Computed values

[hybrid DFT (HSE06)] ZnNbTi2 (space group I4/mmm, No. 139), (100) facet, 3.9 Å slab: electronic DOS in a window of about ±0.2 eV centered on the Fermi energy = 0.697 states/eV per atom